{"compound": "MgBe", "space_group": "Pmma", "method": "PET-OMAD-S (machine-learned potential)", "remark": "doubtful: the cell and its end members may not have kept one structure", "mixing energy relative to Be and Mg in the P63/mmc structure [meV atom⁻¹]": 334.2}